Calculated properties

Formula & Theory & Remark & Result \\
\hline
a-Ho0.9Hf0.1O1.55 on GaN & r²SCAN with hybrid band edges & a learned potential made the glass; 4f levels left out & valence-band edge of the semiconductor above that of the insulator 1.315 eV \\
crystalline HfAlN2 on amorphous Al2O3 with 2 O/nm² between them & r²SCAN with HSE06 band edges & a learned potential made the glass; doubtful & EF − Ev at the interface 5.248 eV \\
Zr3Os on amorphous HfSiO4 & r²SCAN with HSE06 band edges & a learned potential made the glass; doubtful & EF − Ev at the interface 4.799 eV \\
crystalline Nb3Au/a-Al2O3 interface, with 4.5 O/nm² at the interface & r²SCAN with HSE06 band edges & a learned potential made the glass; doubtful & EF − Ev at the interface 3.943 eV \\
a-AlInO3 on GaN & r²SCAN with hybrid band edges & a learned potential made the glass & valence-band edge of the semiconductor above that of the insulator 1.511 eV \\
Pt3Ta/a-Al2O3 interface & r²SCAN with HSE06 band edges & a learned potential made the glass; doubtful & EF − Ev at the interface 3.727 eV \\
Hf3Ti/a-SiO2 interface & r²SCAN with HSE06 band edges & a learned potential made the glass; doubtful & EF − Ev at the interface 5.609 eV \\
Cr3Mn/a-SiO2 interface & r²SCAN with HSE06 band edges & a learned potential made the glass; doubtful & EF − Ev at the interface 5.30 eV \\
crystalline MoZrN2/a-HfSiO4 interface & r²SCAN with HSE06 band edges & a learned potential made the glass; doubtful & EF − Ev at the interface 3.61 eV \\
bcc Cr(111)/monoclinic Bi2O3(10-1) stack & r²SCAN+rVV10 with HSE06 band edges & this method failed a lab check: a barrier's change between two metals on one substrate & EF − Ev at the interface 2.29 eV \\
Ta3Ni/a-SiO2 interface & r²SCAN with HSE06 band edges & a learned potential made the glass; doubtful & EF − Ev at the interface 5.115 eV \\
a-Ga0.8Mg0.2O1.02N0.25 on 4H-SiC & r²SCAN with hybrid band edges & a learned potential made the glass & valence-band edge of the semiconductor above that of the insulator 1.911 eV \\
Tl3Fe/a-Al2O3 interface & r²SCAN with HSE06 band edges & a learned potential made the glass; doubtful & EF − Ev at the interface 4.54 eV \\
largely disordered Y/a-HfSiO4 interface, with 7 O/nm² at the interface & r²SCAN with HSE06 band edges & a learned potential made the glass; doubtful & EF − Ev at the interface 4.995 eV \\
largely disordered Ru3Ba/a-HfO2 interface & r²SCAN with HSE06 band edges & a learned potential made the glass; doubtful & EF − Ev at the interface 4.283 eV \\
W3Tl/a-ZrO2 interface & r²SCAN with HSE06 band edges & a learned potential made the glass; doubtful & EF − Ev at the interface 3.743 eV \\
crystalline Rh3Hf/a-HfO2 interface, with 7 O/nm² at the interface & r²SCAN with HSE06 band edges & a learned potential made the glass; doubtful & EF − Ev at the interface 3.031 eV \\
crystalline Nb3Ag on amorphous HfO2 with 4.5 O/nm² between them & r²SCAN with HSE06 band edges & a learned potential made the glass; doubtful & EF − Ev at the interface 3.945 eV \\
largely disordered Al3Pb/a-HfO2 interface & r²SCAN with HSE06 band edges & a learned potential made the glass; doubtful & EF − Ev at the interface 4.34 eV \\
Pt3Ru/a-SiO2 interface & r²SCAN with HSE06 band edges & a learned potential made the glass; doubtful & EF − Ev at the interface 4.208 eV \\
a-Sc0.9Nd0.1O1.29N0.14 on GaN & r²SCAN with hybrid band edges & a learned potential made the glass; 4f levels left out & valence-band edge of the semiconductor above that of the insulator -0.06 eV \\
Mo3Co on amorphous SiO2 & r²SCAN with HSE06 band edges & a learned potential made the glass; doubtful & EF − Ev at the interface 5.096 eV \\
a-B0.6Ba0.4O1.3 on GaN & r²SCAN with hybrid band edges & a learned potential made the glass & valence-band edge of the semiconductor above that of the insulator 1.305 eV \\
I4/mcm CuAl2(211) on P4/nmm BiOF(001) & r²SCAN+rVV10 with HSE06 band edges & this method failed a lab check: a barrier's change between two metals on one substrate & EF − Ev at the interface 3.55 eV \\